Computed values

Calculations on the point defect Ru_Ti in geikielite (magnesium titanate) (substitution level 1/14) with mBEEF (remark: doubtful: it includes the strain energy of another functional's geometry) yield an energy of substitution of 7.30 eV.
With r2SCAN meta-GGA, we obtain for the (10-10) surface of SrGa5 (P6/mmm) (11.8 Å film) a work function Φ of 4.12 eV.
Calculations on the (010) face of orthorhombic CsClF2 (Pnnm) (film thickness 7.6 Å) with r2SCAN meta-GGA yield an E_vac − E_CBM of 2.90 eV.
With r2SCAN+rVV10, we obtain for monoclinic Ga2In4Te3Se3 (Cm) a ΔH_f of -0.51 eV/atom.
Calculations on the point defect Au_i^{0} in tetragonal Al7AuSr2 (P4mm) (40 atoms/cell) with r2SCAN meta-GGA yield a density of states N(E) averaged over approximately E_F ± 0.4 eV of 0.292 states/eV per atom.
With GGA-PBEsol, we obtain for the point defect H_i^{0} in hexagonal Zn6Au6Ca (P6/mmm) (39 atoms/cell) a density of states N(E) averaged over approximately E_F ± 0.4 eV of 0.303 states/eV per atom.
With HISS, we obtain for tetragonal Hg2Nb3 (I4/mmm) a cell volume per atom of 18.9 Å³/atom.
Calculations on rhombohedral SnAu2Mg4 (R-3m) with PET-MAD-S 1.6 (machine-learned potential) yield a ΔH_f of -0.40 eV/atom.
With DFT-LDA, we obtain for the (110) surface of LiCl (F-43m) (7.7 Å film) a surface energy of 0.33 J m⁻².
Calculations on monoclinic SnRuCe (C2/m) with r2SCAN+rVV10 yield a density of states N(E) averaged over approximately E_F ± 0.2 eV of 0.873 states/eV per atom.
Calculations on the point defect Cd_Mg in tetragonal PtRh2Mg (P4/mmm) (substitution level 1/8) with mBEEF (remark: doubtful: it includes the strain energy of another functional's geometry) yield an energy of substitution of 1.81 eV.
Calculations on the point defect K_Cs in triclinic CsHIF7 (P-1) (substitution level 1/4) with DD-r2SCANH yield a calculated width of the largest electronic gap close to E_F of 9.786 eV and a calculated energy gap between occupied and unoccupied states of 9.786 eV.